Simulation summary

Formula	Symmetry	System	Method	Shortest Er–As separation, defect charge 0 [Å]	Distance of the Er atom from the lattice site, charge 0 [Å]
cubic In$_3$AlAs$_4$ (indium aluminum arsenide)	P$\bar{4}$3m, no. 215	Er-for-Al substitution (ErAl), chemically ordered alloy	DD-RSH-CAM	2.75	0.02